DFT results

[PET-OMAD-S (machine-learned potential)] Sc4SSe5 (space group C2/m, monoclinic), +2.4% [100] uniaxial strain, lateral dimensions fixed: E(ε) − E(0) = 4.191 meV atom⁻¹, uniaxial stress σ (positive in tension) = 2.390 GPa